Calculated properties

HSE06 run on hexagonal GaN, Ca–Ge complex (CaGa–GeGa), charge +1, spin 1/2, about C1 symmetry, nucleus: Ca with 4 N at 2.19 to 2.27 Å, part of the defect, 2.25 Å from the atom with the most spin finished: eQV_zz/h for ⁴³Ca = -2.96 MHz, ηQ = 0.81, net unpaired spin inside the atomic Voronoi polyhedron = 0.043 electrons, Ns↑ − Ns↓ in the atom's PAW sphere = 0.005 electrons, p-projected spin magnetization within the atom's PAW sphere = 0.012 electrons, d contribution to the site's PAW-sphere spin magnetisation = 0.027 electrons